aqueous half-reaction [VOF4(H2O)]⁻ + e⁻ ⇌ [VOF4(H2O)]²⁻ | ωB97M-V/SMD//B3LYP-D4 with 12 explicit outer waters (remark: the method's mean absolute error on like measurements is 0.19 V) | E⁰ vs. standard hydrogen electrode: 1.18 V